Computed values

GaN, Li dopant on a Ga site paired with a F dopant on a N site (Li(Ga)–F(N)), charge 0, Cs symmetry, atom: the defect's Li, with 3 N and 1 F as neighbours / r²SCAN / Einstein wavenumber ν̃_E in the stiffest direction with the remaining atoms held fixed 531 1/cm / ν̃_E (intermediate-stiffness axis, all other atoms fixed) 514 1/cm / Einstein-oscillator wavenumber ν̃_E for one atom vibrating along its axis of smallest force constant in an otherwise rigid lattice 350 1/cm
C (Fd-3m), S on C's site next to interstitial H, charge 0, Cs symmetry, atom: the defect's H, with 1 S as neighbours / r²SCAN / Einstein wavenumber ν̃_E in the stiffest direction with the remaining atoms held fixed 3106 1/cm / ν̃_E (intermediate-stiffness axis, all other atoms fixed) 1986 1/cm / Einstein-oscillator wavenumber ν̃_E for one atom vibrating along its axis of smallest force constant in an otherwise rigid lattice 1763 1/cm
h-BN, N-on-B antisite paired with a Mg dopant on a B site (N(B)–Mg(B)), at the measured lattice, charge +2, C1 symmetry, atom: the defect's N, with 3 N as neighbours / HSE06 / Einstein wavenumber ν̃_E in the stiffest direction with the remaining atoms held fixed 1230 1/cm
cubic Sc₂O₃, Zr dopant on a Sc site paired with a N dopant on an O site (Zr(Sc)–N(O)), charge -2, C1 symmetry, atom: the defect's N, with 3 Sc and 1 Zr as neighbours / r²SCAN / Einstein wavenumber ν̃_E in the stiffest direction with the remaining atoms held fixed 630 1/cm / ν̃_E (intermediate-stiffness axis, all other atoms fixed) 570 1/cm / Einstein-oscillator wavenumber ν̃_E for one atom vibrating along its axis of smallest force constant in an otherwise rigid lattice 479 1/cm
4H-SiC (P63mc), O on C's site, 4H polytype, charge +1, Cs symmetry, atom: the defect's O, with 3 Si as neighbours / HSE06 at r2SCAN's lattice / Einstein wavenumber ν̃_E in the stiffest direction with the remaining atoms held fixed 481 1/cm
GaP, interstitial H atom (Hᵢ), charge +1, C3v symmetry, atom: the defect's H, with 1 P and 1 Ga as neighbours / r²SCAN / Einstein wavenumber ν̃_E in the stiffest direction with the remaining atoms held fixed 2354 1/cm / ν̃_E (intermediate-stiffness axis, all other atoms fixed) 356 1/cm / Einstein-oscillator wavenumber ν̃_E for one atom vibrating along its axis of smallest force constant in an otherwise rigid lattice 354 1/cm
CuAu-type InGaAs₂, Zn dopant on a Ga site paired with a Si dopant on an In site (Zn(Ga)–Si(In)), In and Ga in alternate (001) planes (the real alloy is mostly random), charge 0, C1 symmetry, atom: the defect's Si, with 4 As as neighbours / r²SCAN / Einstein wavenumber ν̃_E in the stiffest direction with the remaining atoms held fixed 337 1/cm / ν̃_E (intermediate-stiffness axis, all other atoms fixed) 321 1/cm / Einstein-oscillator wavenumber ν̃_E for one atom vibrating along its axis of smallest force constant in an otherwise rigid lattice 320 1/cm
ZnTe, N dopant on a Te site (N(Te)), charge -1, Td symmetry, atom: the defect's N, with 4 Zn as neighbours / r²SCAN / Einstein wavenumber ν̃_E in the stiffest direction with the remaining atoms held fixed 490 1/cm / ν̃_E (intermediate-stiffness axis, all other atoms fixed) 490 1/cm / Einstein-oscillator wavenumber ν̃_E for one atom vibrating along its axis of smallest force constant in an otherwise rigid lattice 489 1/cm
HfZrO4 (Pc), interstitial O next to interstitial O, polar orthorhombic phase, Hf and Zr in alternate (001) planes, charge +2, at a 3-fold site of O, C1 symmetry, atom: the O with the 2nd shortest nearest-neighbour distance of the defect's 3, with 1 O, 1 Hf and 1 Zr as neighbours / r²SCAN (remark: the structure may be metastable in r2SCAN) / Einstein wavenumber ν̃_E in the stiffest direction with the remaining atoms held fixed 685 1/cm / ν̃_E (intermediate-stiffness axis, all other atoms fixed) 660 1/cm / Einstein-oscillator wavenumber ν̃_E for one atom vibrating along its axis of smallest force constant in an otherwise rigid lattice 313 1/cm
2H-MoS2 (P63/mmc), C on S's site next to Ti on Mo's site, 2H polytype, at the measured lattice, charge 0, Cs symmetry, atom: the defect's C, with 2 Mo, 1 S and 1 Ti as neighbours / r²SCAN / Einstein wavenumber ν̃_E in the stiffest direction with the remaining atoms held fixed 634 1/cm / ν̃_E (intermediate-stiffness axis, all other atoms fixed) 550 1/cm / Einstein-oscillator wavenumber ν̃_E for one atom vibrating along its axis of smallest force constant in an otherwise rigid lattice 428 1/cm
zinc blende SiGe, Sb dopant on a Si site paired with a B dopant on a Si site (Sb(Si)–B(Si)), an ordered alloy, charge 0, Cs symmetry, atom: the defect's B, with 4 Ge as neighbours / r²SCAN / Einstein wavenumber ν̃_E in the stiffest direction with the remaining atoms held fixed 543 1/cm / ν̃_E (intermediate-stiffness axis, all other atoms fixed) 528 1/cm / Einstein-oscillator wavenumber ν̃_E for one atom vibrating along its axis of smallest force constant in an otherwise rigid lattice 524 1/cm
beta-Ga₂O₃, Ge dopant on a Ga site paired with a C dopant on an O site (Ge(Ga)–C(O)), charge 0, at a 3-fold site of O and a 4-fold site of Ga, C1 symmetry, atom: the defect's C, with 1 Ge and 2 Ga as neighbours / r²SCAN / Einstein wavenumber ν̃_E in the stiffest direction with the remaining atoms held fixed 866 1/cm / ν̃_E (intermediate-stiffness axis, all other atoms fixed) 815 1/cm / Einstein-oscillator wavenumber ν̃_E for one atom vibrating along its axis of smallest force constant in an otherwise rigid lattice 359 1/cm
wurtzite AlN (P63mc), Si on Al's site next to Zn on Al's site, charge 0, C1 symmetry, atom: the defect's Si, with 4 N as neighbours / r²SCAN / Einstein wavenumber ν̃_E in the stiffest direction with the remaining atoms held fixed 587 1/cm / ν̃_E (intermediate-stiffness axis, all other atoms fixed) 541 1/cm / Einstein-oscillator wavenumber ν̃_E for one atom vibrating along its axis of smallest force constant in an otherwise rigid lattice 530 1/cm
hexagonal La2O3 (P-3m1), Al on La's site next to Y on La's site, charge 0, C1 but nearly Cs symmetry, atom: the defect's Al, with 4 O as neighbours / r²SCAN / Einstein wavenumber ν̃_E in the stiffest direction with the remaining atoms held fixed 523 1/cm / ν̃_E (intermediate-stiffness axis, all other atoms fixed) 489 1/cm / Einstein-oscillator wavenumber ν̃_E for one atom vibrating along its axis of smallest force constant in an otherwise rigid lattice 455 1/cm
MgO, Mg vacancy paired with a N dopant on an O site (V(Mg)–N(O)), charge +1, Cs symmetry, atom: the defect's N, with 1 O and 1 Mg as neighbours / r²SCAN / Einstein wavenumber ν̃_E in the stiffest direction with the remaining atoms held fixed 856 1/cm / ν̃_E (intermediate-stiffness axis, all other atoms fixed) 354 1/cm / Einstein-oscillator wavenumber ν̃_E for one atom vibrating along its axis of smallest force constant in an otherwise rigid lattice 296 1/cm
m-HfO₂, S dopant on an O site paired with a Ba dopant on a Hf site (S(O)–Ba(Hf)), charge +2, at a 3-fold site of O, C1 symmetry, atom: the defect's S, with 2 O, 3 Hf and 1 Ba as neighbours / RPBE at r2SCAN's lattice / Einstein wavenumber ν̃_E in the stiffest direction with the remaining atoms held fixed 522 1/cm
cubic BAs (No. 216), interstitial H atom (Hᵢ), charge 0, C3v symmetry, atom: the defect's H, with 1 B and 1 As as neighbours / r²SCAN / Einstein wavenumber ν̃_E in the stiffest direction with the remaining atoms held fixed 2303 1/cm / ν̃_E (intermediate-stiffness axis, all other atoms fixed) 631 1/cm / Einstein-oscillator wavenumber ν̃_E for one atom vibrating along its axis of smallest force constant in an otherwise rigid lattice 630 1/cm
alpha-BeO, interstitial H atom paired with a Be vacancy (Hᵢ–V(Be)), charge -1, Cs symmetry, atom: the defect's H, with 1 O as neighbours / r²SCAN / Einstein wavenumber ν̃_E in the stiffest direction with the remaining atoms held fixed 3137 1/cm / ν̃_E (intermediate-stiffness axis, all other atoms fixed) 998 1/cm / Einstein-oscillator wavenumber ν̃_E for one atom vibrating along its axis of smallest force constant in an otherwise rigid lattice 967 1/cm
Ge, interstitial O atom paired with an interstitial F atom (Oᵢ–Fᵢ), at the measured lattice, charge +1, Cs symmetry, atom: the defect's F, with 2 Ge as neighbours / r²SCAN / Einstein wavenumber ν̃_E in the stiffest direction with the remaining atoms held fixed 474 1/cm / ν̃_E (intermediate-stiffness axis, all other atoms fixed) 280 1/cm / Einstein-oscillator wavenumber ν̃_E for one atom vibrating along its axis of smallest force constant in an otherwise rigid lattice 130 1/cm
rutile GeO₂, Si dopant on a Ge site paired with a Ga dopant on a Ge site (Si(Ge)–Ga(Ge)), charge -1, C2v symmetry, atom: the defect's Si, with 6 O as neighbours / r²SCAN / Einstein wavenumber ν̃_E in the stiffest direction with the remaining atoms held fixed 579 1/cm / ν̃_E (intermediate-stiffness axis, all other atoms fixed) 508 1/cm / Einstein-oscillator wavenumber ν̃_E for one atom vibrating along its axis of smallest force constant in an otherwise rigid lattice 393 1/cm
α-SnO (P4/nmm), N on O's site next to interstitial H, charge 0, C1 but nearly Cs symmetry, atom: the defect's H, with 1 N as neighbours / r²SCAN / Einstein wavenumber ν̃_E in the stiffest direction with the remaining atoms held fixed 3190 1/cm / ν̃_E (intermediate-stiffness axis, all other atoms fixed) 999 1/cm / Einstein-oscillator wavenumber ν̃_E for one atom vibrating along its axis of smallest force constant in an otherwise rigid lattice 546 1/cm
ZnO, Na dopant on a Zn site paired with an Ag dopant on a Zn site (Na(Zn)–Ag(Zn)), charge 0, Cs symmetry, atom: the defect's Na, with 4 O as neighbours / r²SCAN (remark: a nearby empty level may soften the modes too much) / Einstein wavenumber ν̃_E in the stiffest direction with the remaining atoms held fixed 284 1/cm / ν̃_E (intermediate-stiffness axis, all other atoms fixed) 279 1/cm / Einstein-oscillator wavenumber ν̃_E for one atom vibrating along its axis of smallest force constant in an otherwise rigid lattice 265 1/cm
InP, P-on-In antisite paired with a Mg dopant on an In site (P(In)–Mg(In)), charge +1, Cs symmetry, atom: the defect's Mg, with 4 P as neighbours / r²SCAN (remark: further local modes may be missing) / Einstein wavenumber ν̃_E in the stiffest direction with the remaining atoms held fixed 291 1/cm / ν̃_E (intermediate-stiffness axis, all other atoms fixed) 272 1/cm / Einstein-oscillator wavenumber ν̃_E for one atom vibrating along its axis of smallest force constant in an otherwise rigid lattice 236 1/cm
GaAs, As vacancy paired with a Si dopant on a Ga site (V(As)–Si(Ga)), charge 0, Cs symmetry, atom: the defect's Si, with 3 As as neighbours / r²SCAN / Einstein wavenumber ν̃_E in the stiffest direction with the remaining atoms held fixed 280 1/cm / ν̃_E (intermediate-stiffness axis, all other atoms fixed) 271 1/cm / Einstein-oscillator wavenumber ν̃_E for one atom vibrating along its axis of smallest force constant in an otherwise rigid lattice 246 1/cm